Calculated properties

At the PBEsol level, ScIn3C3 in P-6m2 shows a heat of formation of 0.97 eV atom⁻¹.
According to PBE, La2YNbO7 in Ama2 has a calculated bandgap of 2.96 eV.
At the SCAN level, Ti3N2O3 in Cmc21 (+1.6% isotropic strain within the (001) plane) shows a directionally averaged hole effective mass (harmonic mean) of 1.663 m0.
At the LDA level, HfZrN2O in Cm (+1.5% biaxial strain in the (010) plane) shows a conduction-band effective mass of 1.76 m0.